Crystal & Symmetry & Case & Method & Result \\
\hline
Pb$_2$(SO$_4$)F$_2$ & C2/c, no. 15 & - & HSE06 & calculated band gap 5.0 eV \\
K$_2$CeUN$_4$ & P2/m, no. 10 & - & r2SCAN & electron density of states mass 4.9 m_e; effective density of conduction states at 300 K 2.7e+20 per cm³; distance to the next conduction band 0.17 eV; hole mass 1.5 m_e; hole density of states mass 2.1 m_e; effective density of valence states at 300 K 7.5e+19 per cm³ \\
Mg2NiSbO6 & P21/m & - & r2SCAN+U & sizes of spin moments (with spin-orbit coupling, Ni) 1.11 μB; net spin moment (with spin-orbit coupling) 1.00 μB per formula unit \\
Pd$_6$AgSn & P4/mmm, no. 123 & 119Sn Mössbauer effect & r2SCAN & isomer shift against CaSnO3 or SnO2 (Sn) 1.48 mm/s; quadrupole splitting (Sn) 0.29 mm/s; field gradient Vzz (Sn) -3.49 ×10²¹ V/m²; field gradient's asymmetry (Sn) 0.00 \\
C$_5$H$_5$N$_6$NaO & P2$_1$/c, no. 14 & - & r2SCAN+rVV10 shifted to the HSE06 gap & onset of direct absorption at 1 per μm 4.60 eV; calculated onset above band gap 0.06 eV; onset of direct absorption at 10 per μm 4.66 eV; direct absorption at 589 nm 0.00 per μm; efficiency of an ideal solar cell 0.5 μm thick by direct absorption 0.0 % \\
Tl$_3$ErSb$_2$S$_6$ & C2/m, no. 12 & - & r2SCAN+rVV10 & nearest neighbours (Er–S) 2.72 Å; nearest neighbours (Sb–S) 2.75 Å; nearest neighbours (Tl–S) 3.17 Å \\
TlNi$_2$SbO$_6$ & R3, no. 146 & - & r2SCAN+U & effective density of valence states at 300 K 1.2e+21 per cm³; distance to the next valence band of its spin 0.00 eV; distance to the valence top of the other spin 0.10 eV \\
PdPt$_6$Zn$_2$ & C2/m, no. 12 & - & r2SCAN & quadrupole coupling size (Zn) 6.28 MHz; highest NQR line (Zn) 1.85 MHz \\
WAl$_5$ & P6$_3$22, no. 182 & - & r2SCAN & absorption of a small sphere in water (400 to 700 nm) 7.1 μm²/μm³; absorption of a small sphere in water (700 to 1350 nm) 2.9 μm²/μm³ \\
Li4Ni3Mn(PO4)4 & Pm & - & r2SCAN+U & formation energy -2.3 eV per atom \\
LaAuS$_2$ & Pc, no. 7 & - & r2SCAN+rVV10 shifted to the HSE06 gap & refractive index at 589 nm (nearly perpendicular to the bc plane) 2.49; refractive index at 589 nm (along b) 2.52; refractive index at 589 nm (at 9° from c) 2.74 \\
Eu2GeS4 & P21/m & - & r2SCAN & other spins edge below the valence band top 2.25 eV; other spins edge above the conduction band bottom 0.34 eV \\
CmPt$_2$ & Fd-3m, no. 227 & - & r2SCAN & plasma frequency 3.04 eV; rms Fermi velocity 4.30 ×10⁵ m/s; resistivity times mean free path 24.2 ×10⁻¹⁶ Ω m² \\
Sn$_5$(BF$_4$)F$_9$ & P2$_1$/c, no. 14 & - & r2SCAN+rVV10 & nearest neighbours (B–F) 1.39 Å; nearest neighbours (Sn–F) 2.06 Å \\
Li$_2$ZrP$_2$ & P-3m1, no. 164 & - & r2SCAN & wavelength (dip in reflectance) 430 nm; reflectance (dip in reflectance) 23 % \\
RbAcPd2H6 & C2/c & - & r2SCAN & electrons per atom (filled shells, Rb 4p) 6.0; band centre from the valence band top (filled shells, Rb 4p) -11.49 eV; electrons per atom (filled shells, Ac 6d) 1.8; band centre from the valence band top (filled shells, Ac 6d) -3.09 eV; electrons per atom (filled shells, Ac 5f) 0.4; band centre from the valence band top (filled shells, Ac 5f) -3.23 eV \\
Co$_3$GeSe$_5$ & P2/m, no. 10 & - & r2SCAN & states at the Fermi level per eV per atom of its element (Co 3d) 0.40; states at the Fermi level per eV per atom of its element (Ge 4s) 0.031; states at the Fermi level per eV per atom of its element (Ge 4p) 0.10; states at the Fermi level per eV per atom of its element (Se 4p) 0.16 \\
Na$_2$Sc$_2$ZrS$_6$ & C2/m, no. 12 & - & r2SCAN shifted to the HSE06 gap & refractive index at 589 nm (perpendicular to the ab plane) 2.38; refractive index at 589 nm (along a) 2.72; refractive index at 589 nm (along b) 2.73 \\
K$_2$MgB$_4$N$_4$H$_{20}$ & I4$_1$/a, no. 88 & - & r2SCAN & electrons per atom (filled shells, K 3p) 6.0; band centre from the valence band top (filled shells, K 3p) -11.91 eV; electrons per atom (filled shells, B 2p) 2.5; band centre from the valence band top (filled shells, B 2p) -1.90 eV; electrons per atom (filled shells, N 2p) 4.4; band centre from the valence band top (filled shells, N 2p) -3.74 eV \\
Mg$_4$In$_3$Bi$_2$ & P-1, no. 2 & - & r2SCAN+rVV10 & volume 25 Å³ per atom \\
C7H2F5NO & P21/c & - & r2SCAN+rVV10 & mean Bader charge (C) 0.70 e; mean Bader charge (H) 0.51 e; mean Bader charge (O) -1.25 e; mean Bader charge (N) -1.34 e; mean Bader charge (F) -0.67 e \\
MgNpBr$_6$ & C2/m, no. 12 & - & r2SCAN+rVV10 & calculated least direct gap 1.52 eV; calculated band gap with spin-orbit coupling 1.48 eV \\
VCo$_2$Ga$_3$ & P4/mmm, no. 123 & - & r2SCAN & nearest neighbours (Co–Ga) 2.46 Å; nearest neighbours (V–V) 2.73 Å \\
HAsO$_3$ & P2$_1$/c, no. 14 & - & r2SCAN+rVV10 & distance to the next valence band 0.00 eV \\